Simulation summary

r2SCAN+U predicts that Ho3Ni2TaO9 (space group P21/c) (remark: 4f levels left out) has a calculated direct band gap of 3.81 eV. r2SCAN gives Zn2GeS2 (space group Imm2, orthorhombic) a total magnetic moment per atom of 0.00 μB per atom. r2SCAN gives the (30-31) surface of AgCd3 (space group P63/mmc) a work function φ of 4.17 eV. r2SCAN+rVV10 gives the RbKPt (210) surface (space group Pnma, orthorhombic) a surface energy σ of 0.40 J m-2. r2SCAN predicts that Rb2Mo3O9(TeO3) (space group P31c) has a formation energy of -2.02 eV per atom. r2SCAN+rVV10 predicts that Cs5SnP3 (space group P21/c, monoclinic) has a shear modulus of 9.8 GPa and a Young modulus of 25.2 GPa. r2SCAN+U gives Cu8ZnCoTa6O24 (space group R3) (temperature: 300) (remark: without scattering by spins) a phonon thermal conductivity κph in the direction where it is highest, from the Boltzmann equation with r2SCAN+U at 300 K of 3.20 W m-1 K-1, a r2SCAN+U BTE mean phonon thermal conductivity at 300 K neglecting phonon-isotope scattering of 2.96 W m-1 K-1, a κph,a (300 K, r2SCAN+U BTE) of 2.82 W m-1 K-1, a lattice thermal conductivity along the b axis at 300 K (BTE, r2SCAN+U) of 2.82 W m-1 K-1 and a r²SCAN+U Boltzmann transport lattice thermal conductivity κ_lat along [001] at 300 K of 3.20 W m-1 K-1. HSE06 gives Cu2MgGeO4 (space group P2/m) (temperature: 300) a lattice thermal conductivity along the c axis at 300 K (BTE, HSE06) of 39.13 W m-1 K-1. Boltzmann equation in r2SCAN predicts that Cd2SnSiAs4 (space group I-4, tetragonal) (temperature: 300, grain: 50) has an isotropic average of the lattice thermal conductivity tensor at 300 K (Boltzmann transport, r2SCAN meta-GGA) of 6.11 W m-1 K-1, a lattice thermal conductivity along the least conductive direction at 300 K (BTE, r2SCAN) of 5.65 W m-1 K-1, a ratio of κL in the most conductive direction to that in the least conductive at 300 K (Boltzmann transport, r²SCAN) of 1.12, a r2SCAN BTE mode-averaged phonon linewidth normalized by frequency at 300 K of 1.21 %, an off-diagonal share of the lattice thermal conductivity at 300 K from r2SCAN Boltzmann transport of 1.19 % and a mean phonon thermal conductivity κph at 300 K and 50 nm grain size calculated with the r2SCAN functional of 2 W m-1 K-1. r2SCAN+D4 predicts that Al2Ge4O11 (space group P-1, triclinic) (temperature: 300) has a κL along c at 300 K (r2SCAN-BTE) of 2.63 W m-1 K-1. r2SCAN+rVV10 predicts that Hg3As2 (space group Ia-3) (no spin) has a formation energy of 0.15 eV per atom. r2SCAN predicts that Si2O(BO3)2 (space group C2, monoclinic) has a calculated direct band gap of 6.61 eV. first-order quasi-harmonic phonons in HSE06 (with r2SCAN's k-mesh correction) predicts that SrLa2Si6ON10 (space group P4bm, tetragonal) has a quasi-harmonic atomic volume at 300 K (HSE06) of 12.61 Å³/atom and a fraction of the positive expansion contribution compensated by NTE modes (mode Grüneisen parameter γi < 0) at 300 K, calculated with HSE06 of 3 %. r2SCAN+rVV10 predicts that Ga3Ir4As3Se6 (space group R3, rhombohedral) (spin polarisation off) has a formation energy of -0.46 eV per atom. phonons alone in r2SCAN, at 300 K predicts that β-MoGe2 (space group I4/mmm) (spin-orbit: if heavy) has a phonon contribution to the electrical resistivity at 300 K at the r2SCAN level, with any spin-orbit coupling (SOC) correction included of 27.12 micro-ohm cm and a conduction-electron mean free path at 300 K calculated with r2SCAN plus any correction for spin-orbit interaction of 22.6 nm. HSE06 predicts that IrP2 (space group P21/c, monoclinic) has a formation energy of -0.92 eV per atom. Boltzmann equation in r2SCAN gives Lu2CrTh3O12 (space group P-42m, tetragonal) (temperature: 300) an isotropic average of the lattice thermal conductivity tensor at 300 K (Boltzmann transport, r2SCAN meta-GGA) of 5.44 W m-1 K-1, a lattice thermal conductivity along the least conductive direction at 300 K (r2SCAN) of 2.64 W m-1 K-1, a κL,max/κL,min (r2SCAN, 300 K) of 2.6, a mean relative phonon linewidth at 300 K (r2SCAN) of 2.6 % and an off-diagonal share of the lattice thermal conductivity at 300 K from r2SCAN Boltzmann transport of 10.91 %. r2SCAN+rVV10 gives AlSe (space group P63/mmc) a volumetric mass density of 3.51 g/cm3, a formation energy with respect to competing phases of 11 meV/atom and an energy of cohesion of 4.04 eV per atom. r2SCAN predicts that the Zn3TeO6 (12-32) surface (space group R-3, rhombohedral) has a surface energy σ of 1.05 J m-2. PBEsol predicts that Ti2VMo2C4 (space group P-3m1, trigonal) has a total magnetic moment per atom of 0.00 μB per atom. r2SCAN+rVV10 gives Rb2SnCl2F2 (space group Pnma, orthorhombic) a cell volume per atom of 26.5 Å³/atom. phonons at Γ and the response to a field (r2SCAN+rVV10) gives RbIn5Te8 (space group I-4m2, tetragonal) (temperature: 600, bands: hse06, carriers: holes, doping: 19) an εs (AMSET input) of 14.3 and an effective PO phonon energy ħω_PO of 10 meV. r2SCAN+rVV10 predicts that MgHg2CdTe4 (space group I-42m, tetragonal) has a LTC in the direction of easiest heat flow at 300 K from the phonon Boltzmann equation at the r2SCAN level of 0.74 W m-1 K-1. r2SCAN gives MoB2 (space group R-3m, rhombohedral) a shear modulus of 202 GPa and a Young modulus of 498 GPa. Experiment gives MoB2 (phase not stated) a Young's modulus of 569 GPa. HSE06 predicts that CuTi6Nb3O20 (space group P2/c, monoclinic) (spin polarisation off) has a calculated band gap of 1.51 eV. HSE06 gives 2H-VS2 (remark: the magnetic order is undecided) a total magnetic moment per atom of 0.00 μB per atom. r2SCAN+U gives Tl2RuO4 (space group Pnma, orthorhombic) a bulk modulus B of 24 GPa. r2SCAN gives K2C8Br (space group R-3m, rhombohedral) a minimum plasma frequency over polarization directions of 0.59 eV, a middle principal plasma frequency normalised by the highest of 1, a flat-surface solar absorptance of 57 %, a T_vis (daylight, 10 nm thick film) of 98 %, a plasmonic FOM (−Re ε/Im ε) at 633 nm of 0.00 and a reflectivity at 633 nm of 48 %. r2SCAN+U predicts that CuHg3O4 (space group P21/c) (remark: without scattering by spins) has a κph,a (300 K, r2SCAN+U BTE) of 2.83 W m-1 K-1, a lattice thermal conductivity along the b axis at 300 K (BTE, r2SCAN+U) of 2.04 W m-1 K-1, a r²SCAN+U Boltzmann transport lattice thermal conductivity κ_lat along [001] at 300 K of 3.02 W m-1 K-1, a phonon thermal conductivity κph in the direction where it is highest, from the Boltzmann equation with r2SCAN+U at 300 K of 3.28 W m-1 K-1 and a r2SCAN+U BTE mean phonon thermal conductivity at 300 K neglecting phonon-isotope scattering of 2.63 W m-1 K-1. r2SCAN+rVV10 predicts that PdAu2Si2Se6 (space group Pbam, orthorhombic) has a total magnetic moment per atom of 0.00 μB per atom. Boltzmann equation in PET-MAD, on a structure that the potential relaxed and DFT didn't gives NaAlC2N4 (space group Pbcn, orthorhombic) (temperature: 300) an average phonon thermal conductivity at 300 K from Boltzmann transport with an ML potential of 5.78 W m-1 K-1, a lattice contribution to the thermal conductivity at 300 K, maximum over all directions (Boltzmann transport, machine-learnt potential) of 6.58 W m-1 K-1, a lowest principal lattice thermal conductivity (LTC) at 300 K from a phonon BTE calculation with a machine learning potential (MLP) of 5.18 W m-1 K-1, a max-to-min anisotropy ratio of the phonon thermal conductivity at 300 K from BTE calculations with a machine-learned force field of 1.27, an average isotopically pure lattice thermal conductivity at 300 K (BTE, machine-learning potential) of 5.78 W m-1 K-1 and an average phonon linewidth as a percentage of frequency at 300 K from a BTE calculation with a machine learning potential (MLP) of 1.57 %. r2SCAN, from the Fermi surface gives Au5ZnSi (space group P4/mmm) an average plasma frequency of 7.35 eV.